Computed values

Compound	Method	Remark	Result
P-6m2 GaSe(0001) on Fm-3m MgSe(100)	r2SCAN+rVV10	-	work per unit area to separate the interface into two free surfaces 0.24 J m-2; minimum distance across the interface d_min 3.61 Å; interfacial dipole -0.05 eV
HfTe₃(101̄)/AgScO₂(011̄2) stack	r2SCAN+rVV10	this method failed a lab check: work of separation	work per unit area to separate the interface into two free surfaces 0.58 J m-2
Rh2Ge on Si(111)	r2SCAN with HSE06 band edges	-	n-type SBH 0.71 eV; p-type SBH 0.41 eV
Pt(111) on a La₂SiO₅(101̄) substrate	r2SCAN+rVV10 with HSE06 band edges	this method failed a lab check: a barrier's change between two metals on one substrate	n-type SBH 3.40 eV; p-type SBH 2.84 eV